An O atom (bonded to 2 Ga and 1 Zn; 3.67 Å from the defect) at an O vacancy (charge +2; the missing O was bonded to 2 Ga and 1 Zn; nearest metals Zn at 2.1 Å, Ga at 2.4 Å, Ga at 2.6 Å, Ga at 2.9 Å and Ga at 3.2 Å) in a-Ga-Zn-O (cation ratio Ga:Zn = 5:1) was studied in DFT-r2SCAN (remark: not checked against measurements; a learned potential made the glass; without the cell's charged background, about 0.2 eV higher per unit of positive charge; with the core hole its sign may differ), where its initial-state ΔBE(O 1s) vs. the O mean in the defect-free film equals -0.39 eV and its change in the atom's initial-state O 1s binding energy on introducing the defect equals 0.12 eV.
Within DFT-r2SCAN, an O atom (bonded to 1 In, 1 Ga and 2 Zn; 2.90 Å from the defect) at an O vacancy holding one H (charge -1; as H on metal; the missing O was bonded to 1 In and 2 Zn; nearest metals Zn at 1.8 Å, In at 1.9 Å, Zn at 1.9 Å, In at 3.1 Å and Ga at 3.5 Å) in amorphous InGaZnO_x (In/Ga/Zn molar ratio 3/1/2) (remark: not checked against measurements; a learned potential made the glass; it may ionize in a larger cell; metals trap two of the electrons, and in HSE06 such forms are almost never as stable as charge +1; without the cell's charged background, about 0.2 eV higher per unit of positive charge; with the core hole its sign may differ) is found to have an initial-state ΔBE(O 1s) vs. the O mean in the defect-free film of 0.46 eV and a change in the atom's initial-state O 1s binding energy on introducing the defect of 0.07 eV.
Within DFT-r2SCAN, an O atom (bonded to 1 In, 1 Ga and 2 Zn; 3.78 Å from the defect) at interstitial H (charge -1; as a hydroxyl; nearest metals Zn at 2.6 Å, Zn at 2.6 Å, Zn at 2.6 Å, Ga at 2.6 Å and Zn at 2.8 Å) in amorphous InGaZnO_x (In/Ga/Zn molar ratio 1/3/6) (remark: not checked against measurements; a learned potential made the glass; it may ionize in a larger cell; metals trap two of the electrons, and in HSE06 such forms are almost never as stable as charge +1; includes a lasting rearrangement of the glass; without the cell's charged background, about 0.2 eV higher per unit of positive charge; with the core hole its sign may differ) is found to have an initial-state ΔBE(O 1s) vs. the O mean in the defect-free film of 0.30 eV and a change in the atom's initial-state O 1s binding energy on introducing the defect of 0.26 eV.
An O atom (bonded to 3 In; 2.79 Å from the defect) at an O vacancy holding one H (charge -1; as H on metal; the missing O was bonded to 2 In, 1 Ga and 1 Zn; nearest metals Zn at 2.0 Å, Ga at 2.1 Å, In at 2.3 Å, In at 2.5 Å and In at 3.2 Å) in amorphous InGaZnO_x (In/Ga/Zn molar ratio 3/1/1) was studied in DFT-r2SCAN (remark: not checked against measurements; a learned potential made the glass; it may ionize in a larger cell; metals trap two of the electrons, and in HSE06 such forms are almost never as stable as charge +1; without the cell's charged background, about 0.2 eV higher per unit of positive charge; with the core hole its sign may differ), where its initial-state ΔBE(O 1s) vs. the O mean in the defect-free film equals -0.28 eV and its change in the atom's initial-state O 1s binding energy on introducing the defect equals -0.14 eV.
An O atom (neighbours In at 2.10 Å (which has 5 O), In at 2.18 Å (5 O), In at 2.19 Å (3 O), In at 2.29 Å (5 O); 2.51 Å from the defect) at an O vacancy holding two H (charge 0; as two H on metals; the missing O was bonded to 4 In; nearest metals In at 2.1 Å, In at 2.2 Å, In at 2.4 Å, In at 2.9 Å and In at 3.9 Å) in amorphous In₂O₃ (a-In₂O₃) was studied in DFT-r2SCAN (remark: not checked against measurements; a learned potential made the glass; with the core hole its sign may differ), where its initial-state ΔBE(O 1s) vs. the O mean in the defect-free film equals 0.30 eV and its change in the atom's initial-state O 1s binding energy on introducing the defect equals -0.43 eV.
An O atom (bonded to 1 Ga and 2 Zn; 3.04 Å from the defect) at interstitial H (charge +1; as a hydroxyl; nearest metals In at 2.6 Å, Zn at 2.7 Å, In at 2.8 Å, In at 2.8 Å and Ga at 2.9 Å) in amorphous InGaZnO_x (In/Ga/Zn molar ratio 5/1/6) was studied in DFT-r2SCAN (remark: not checked against measurements; a learned potential made the glass; without the cell's charged background, about 0.2 eV higher per unit of positive charge; with the core hole its sign may differ), where its initial-state ΔBE(O 1s) vs. the O mean in the defect-free film equals -0.12 eV and its change in the atom's initial-state O 1s binding energy on introducing the defect equals 0.02 eV.
An O atom (bonded to 1 In and 2 Ga; 3.46 Å from the defect) at interstitial H (charge -1; as a hydroxyl; nearest metals Ga at 2.5 Å, Ga at 2.6 Å, In at 2.8 Å, Ga at 2.8 Å and Ga at 3.6 Å) in amorphous InGaZnO_x (In/Ga/Zn molar ratio 1/4/1) was studied in DFT-r2SCAN (remark: not checked against measurements; a learned potential made the glass; metals trap two of the electrons, and in HSE06 such forms are almost never as stable as charge +1; without the cell's charged background, about 0.2 eV higher per unit of positive charge; with the core hole its sign may differ), where its initial-state ΔBE(O 1s) vs. the O mean in the defect-free film equals -0.12 eV and its change in the atom's initial-state O 1s binding energy on introducing the defect equals 0.03 eV.
An O atom (bonded to 1 In and 2 Ga; 2.60 Å from the defect) at an O vacancy (charge +2; the missing O was bonded to 1 In and 2 Ga; nearest metals Ga at 1.8 Å, Ga at 2.3 Å, In at 2.5 Å, In at 3.1 Å and In at 3.4 Å) in a-In-Ga-O (cation ratio In:Ga = 1:1) was studied in DFT-r2SCAN (remark: not checked against measurements; a learned potential made the glass; without the cell's charged background, about 0.2 eV higher per unit of positive charge; with the core hole its sign may differ), where its initial-state ΔBE(O 1s) vs. the O mean in the defect-free film equals -0.08 eV and its change in the atom's initial-state O 1s binding energy on introducing the defect equals 0.12 eV.
An O atom (neighbours In at 2.09 Å (which has 5 O), In at 2.19 Å (5 O), In at 2.25 Å (6 O)) in a-In-Zn-O (cation ratio In:Zn = 5:1) (pristine, quenched model 5) was studied in DFT-r2SCAN (remark: not checked against measurements; a learned potential made the glass), where its initial-state ΔBE(O 1s) vs. the O mean in the defect-free film equals -0.21 eV.
An O atom (bonded to 2 In and 1 Ga; 2.93 Å from the defect) at an O vacancy holding two H (charge 0; as two H on metals; the missing O was bonded to 1 In and 2 Ga; nearest metals Ga at 2.0 Å, In at 2.1 Å, Ga at 2.5 Å, In at 3.0 Å and Ga at 3.4 Å) in amorphous InGaZnO_x (In/Ga/Zn molar ratio 2/3/1) was studied in DFT-r2SCAN (remark: not checked against measurements; a learned potential made the glass; with the core hole its sign may differ), where its initial-state ΔBE(O 1s) vs. the O mean in the defect-free film equals -0.12 eV and its change in the atom's initial-state O 1s binding energy on introducing the defect equals 0.30 eV.
An O atom (bonded to 4 In; 3.15 Å from the defect) at interstitial H (charge -1; as a hydroxyl; nearest metals In at 2.5 Å, In at 2.5 Å, In at 2.8 Å, In at 3.0 Å and In at 3.3 Å) in a-In-Ga-O (cation ratio In:Ga = 3:1) was studied in DFT-r2SCAN (remark: not checked against measurements; a learned potential made the glass; it may ionize in a larger cell; metals trap two of the electrons, and in HSE06 such forms are almost never as stable as charge +1; includes a lasting rearrangement of the glass; without the cell's charged background, about 0.2 eV higher per unit of positive charge; with the core hole its sign may differ), where its initial-state ΔBE(O 1s) vs. the O mean in the defect-free film equals 0.10 eV and its change in the atom's initial-state O 1s binding energy on introducing the defect equals -0.35 eV.
An O atom (bonded to 2 Ga and 2 Zn; 2.94 Å from the defect) at interstitial H (charge +1; as a hydroxyl; nearest metals Zn at 2.5 Å, Zn at 2.5 Å, Ga at 2.7 Å, Zn at 2.9 Å and Zn at 3.3 Å) in amorphous Ga-Zn oxide (Ga:Zn = 1:5) was studied in DFT-r2SCAN (remark: not checked against measurements; a learned potential made the glass; without the cell's charged background, about 0.2 eV higher per unit of positive charge; with the core hole its sign may differ), where its initial-state ΔBE(O 1s) vs. the O mean in the defect-free film equals 0.84 eV and its change in the atom's initial-state O 1s binding energy on introducing the defect equals -0.07 eV.
An O atom (bonded to 1 Ga and 2 Zn; 2.83 Å from the defect) at an O vacancy holding one H (charge -1; as H on metal; the missing O was bonded to 2 In, 1 Ga and 1 Zn; nearest metals Ga at 1.6 Å, In at 2.1 Å, In at 2.2 Å, Zn at 2.9 Å and Zn at 3.0 Å) in amorphous InGaZnO_x (In/Ga/Zn molar ratio 3/2/1) was studied in DFT-r2SCAN (remark: not checked against measurements; a learned potential made the glass; it may ionize in a larger cell; metals trap two of the electrons, and in HSE06 such forms are almost never as stable as charge +1; without the cell's charged background, about 0.2 eV higher per unit of positive charge; with the core hole its sign may differ), where its initial-state ΔBE(O 1s) vs. the O mean in the defect-free film equals -0.24 eV and its change in the atom's initial-state O 1s binding energy on introducing the defect equals -0.01 eV.
An O atom (bonded to 2 In and 2 Zn; 3.18 Å from the defect) at an O vacancy holding one H (charge -1; as H on metal; the missing O was bonded to 1 In, 1 Ga and 2 Zn; nearest metals Ga at 1.7 Å, Zn at 1.9 Å, Zn at 1.9 Å, In at 2.6 Å and Ga at 3.2 Å) in amorphous InGaZnO_x (In/Ga/Zn molar ratio 4/2/3) was studied in DFT-r2SCAN (remark: not checked against measurements; a learned potential made the glass; metals trap two of the electrons, and in HSE06 such forms are almost never as stable as charge +1; without the cell's charged background, about 0.2 eV higher per unit of positive charge; with the core hole its sign may differ), where its initial-state ΔBE(O 1s) vs. the O mean in the defect-free film equals 0.16 eV and its change in the atom's initial-state O 1s binding energy on introducing the defect equals -0.02 eV.
An O atom (bonded to 2 In and 1 Zn; to 2 In and 2 Zn without the defect; 3.93 Å from the defect) at an O vacancy (charge 0; the missing O was bonded to 2 In and 1 Zn; nearest metals Zn at 1.6 Å, In at 1.7 Å, In at 1.8 Å, In at 3.3 Å and Zn at 3.6 Å) in a-In-Zn-O (cation ratio In:Zn = 1:2) was studied in DFT-r2SCAN (remark: not checked against measurements; a learned potential made the glass; with the core hole its sign may differ), where its initial-state ΔBE(O 1s) vs. the O mean in the defect-free film equals 0.06 eV and its change in the atom's initial-state O 1s binding energy on introducing the defect equals -0.04 eV.
An O atom (neighbours Ga at 1.83 Å (which has 4 O), Ga at 1.83 Å (4 O), Zn at 1.95 Å (4 O)) in a-Ga-Zn-O (cation ratio Ga:Zn = 1:1) (pristine, quenched model 5) was studied in DFT-r2SCAN (remark: not checked against measurements; a learned potential made the glass), where its initial-state ΔBE(O 1s) vs. the O mean in the defect-free film equals 0.07 eV.
An O atom (bonded to 1 In, 1 Ga and 1 Zn; 3.03 Å from the defect) at an O vacancy (charge +2; the missing O was bonded to 1 In, 1 Ga and 2 Zn; nearest metals Zn at 2.2 Å, Ga at 2.3 Å, Zn at 2.4 Å, In at 2.6 Å and Zn at 3.4 Å) in amorphous InGaZnO_x (In/Ga/Zn molar ratio 2/1/3) was studied in DFT-r2SCAN (remark: not checked against measurements; a learned potential made the glass; without the cell's charged background, about 0.2 eV higher per unit of positive charge; with the core hole its sign may differ), where its initial-state ΔBE(O 1s) vs. the O mean in the defect-free film equals 0.27 eV and its change in the atom's initial-state O 1s binding energy on introducing the defect equals 0.54 eV.
Within DFT-r2SCAN, an O atom (bonded to 3 Ga; to 2 Ga and 1 Zn without the defect; 3.62 Å from the defect) at an O vacancy (charge +2; the missing O was bonded to 2 Ga and 1 Zn; nearest metals Zn at 1.7 Å, Ga at 2.2 Å, Ga at 2.6 Å, Ga at 3.1 Å and Zn at 3.1 Å) in amorphous Ga-Zn oxide (Ga:Zn = 2:1) (remark: not checked against measurements; a learned potential made the glass; includes a lasting rearrangement of the glass; without the cell's charged background, about 0.2 eV higher per unit of positive charge; with the core hole its sign may differ) is found to have an initial-state ΔBE(O 1s) vs. the O mean in the defect-free film of -0.19 eV and a change in the atom's initial-state O 1s binding energy on introducing the defect of -0.39 eV.
An O atom (bonded to 1 In and 3 Zn; 2.18 Å from the defect) at an O vacancy holding two H (charge 0; as two H on metals; the missing O was bonded to 1 In and 3 Zn; nearest metals In at 2.0 Å, Zn at 2.1 Å, Zn at 2.1 Å, Zn at 2.3 Å and In at 3.3 Å) in a-In-Zn-O (cation ratio In:Zn = 1:3) was studied in DFT-r2SCAN (remark: not checked against measurements; a learned potential made the glass; with the core hole its sign may differ), where its initial-state ΔBE(O 1s) vs. the O mean in the defect-free film equals -0.10 eV and its change in the atom's initial-state O 1s binding energy on introducing the defect equals 0.49 eV.
Within DFT-r2SCAN, an O atom (bonded to 3 Ga; 3.74 Å from the defect) at an O vacancy holding two H (charge +2; as one H on metal and a hydroxyl; the missing O was bonded to 1 In and 2 Ga; nearest metals Ga at 1.8 Å, Ga at 1.9 Å, In at 2.5 Å, Ga at 3.2 Å and Ga at 3.6 Å) in a-In-Ga-O (cation ratio In:Ga = 1:5) (remark: not checked against measurements; a learned potential made the glass; without the cell's charged background, about 0.2 eV higher per unit of positive charge; with the core hole its sign may differ) is found to have an initial-state ΔBE(O 1s) vs. the O mean in the defect-free film of -0.65 eV and a change in the atom's initial-state O 1s binding energy on introducing the defect of 0.09 eV.
An O atom (neighbours In at 2.09 Å (which has 5 O), In at 2.12 Å (5 O), Ga at 2.16 Å (5 O), In at 2.21 Å (5 O); 2.86 Å from the defect) at interstitial H (charge -1; as H on metal; nearest metals In at 2.0 Å, In at 2.0 Å, Ga at 3.0 Å, Ga at 3.2 Å and In at 3.5 Å) in a-In-Ga-O (cation ratio In:Ga = 2:1) was studied in DFT-r2SCAN (remark: not checked against measurements; a learned potential made the glass; usually not the lowest form at this charge; includes a lasting rearrangement of the glass; without the cell's charged background, about 0.2 eV higher per unit of positive charge; with the core hole its sign may differ), where its initial-state ΔBE(O 1s) vs. the O mean in the defect-free film equals 0.37 eV and its change in the atom's initial-state O 1s binding energy on introducing the defect equals 0.41 eV.
Within DFT-r2SCAN, an O atom (bonded to 1 In, 1 Ga and 1 Zn; 3.48 Å from the defect) at an O vacancy holding one H (charge -1; as H on metal; the missing O was bonded to 2 Ga and 1 Zn; nearest metals Ga at 1.5 Å, Ga at 1.7 Å, Zn at 2.1 Å, Zn at 3.2 Å and Zn at 3.4 Å) in amorphous InGaZnO_x (In/Ga/Zn molar ratio 1/1/2) (remark: not checked against measurements; a learned potential made the glass; metals trap two of the electrons, and in HSE06 such forms are almost never as stable as charge +1; without the cell's charged background, about 0.2 eV higher per unit of positive charge; with the core hole its sign may differ) is found to have an initial-state ΔBE(O 1s) vs. the O mean in the defect-free film of -0.29 eV and a change in the atom's initial-state O 1s binding energy on introducing the defect of -0.12 eV.
Within DFT-r2SCAN, an O atom (bonded to 3 In and 1 Ga; 3.28 Å from the defect) at an O vacancy (charge +2; the missing O was bonded to 2 In and 1 Zn; nearest metals Zn at 2.2 Å, In at 2.3 Å, In at 2.9 Å, Ga at 3.0 Å and In at 3.6 Å) in amorphous InGaZnO_x (In/Ga/Zn molar ratio 10/1/1) (remark: not checked against measurements; a learned potential made the glass; without the cell's charged background, about 0.2 eV higher per unit of positive charge; with the core hole its sign may differ) is found to have an initial-state ΔBE(O 1s) vs. the O mean in the defect-free film of -0.10 eV and a change in the atom's initial-state O 1s binding energy on introducing the defect of -0.04 eV.
Within DFT-r2SCAN, an O atom (bonded to 1 In and 3 Zn; 2.72 Å from the defect) at interstitial H (charge -1; as H on metal; nearest metals Zn at 1.6 Å, In at 1.9 Å, Zn at 2.2 Å, Zn at 3.1 Å and In at 3.2 Å) in a-In-Zn-O (cation ratio In:Zn = 1:5) (remark: not checked against measurements; a learned potential made the glass; usually not the lowest form at this charge; includes a lasting rearrangement of the glass; without the cell's charged background, about 0.2 eV higher per unit of positive charge; with the core hole its sign may differ) is found to have an initial-state ΔBE(O 1s) vs. the O mean in the defect-free film of -0.44 eV and a change in the atom's initial-state O 1s binding energy on introducing the defect of -0.44 eV.